Calculated properties

With r2SCAN, we obtain for y-Y2Si2O7 a highest polar longitudinal optical phonon frequency of 1114 cm-1.

Calculations on spinel FeSc2S4 with r2SCAN+U and PBEsol+U yield a highest polar longitudinal optical phonon frequency of 388 cm-1.

Calculations on Ba2SrCaSe4 (P2/m) with r2SCAN and r2SCAN+rVV10 yield a highest polar longitudinal optical phonon frequency of 218 cm-1.

Calculations on orthorhombic GdY7O12 (No. 24) with r2SCAN and HSE06 yield a highest polar longitudinal optical phonon frequency of 628 cm-1.

With r2SCAN, we obtain for Ag2MgSnS4 (I-4) a highest polar longitudinal optical phonon frequency of 384 cm-1.

Calculations on monoclinic Cu2Al2SeS3 (No. 5) with r2SCAN yield a highest polar longitudinal optical phonon frequency of 484 cm-1.

With r2SCAN, we obtain for beta-LiGaO2 a highest polar longitudinal optical phonon frequency of 777 cm-1.

With r2SCAN, we obtain for monoclinic HgCdO2 (No. 12) a highest polar longitudinal optical phonon frequency of 701 cm-1.

With r2SCAN, we obtain for monoclinic Lu(CH3ON)2(HCO2)3 (No. 5) a highest polar longitudinal optical phonon frequency of 3555 cm-1.

With r2SCAN, we obtain for triclinic La(SeO3)F (No. 2) a highest polar longitudinal optical phonon frequency of 878 cm-1.

Calculations on triclinic CuWO4 (No. 2) with PBEsol+U yield a highest polar longitudinal optical phonon frequency of 924 cm-1.

With r2SCAN, we obtain for rhombohedral Ba2MgC6O6N6 (No. 148) a highest polar longitudinal optical phonon frequency of 1589 cm-1.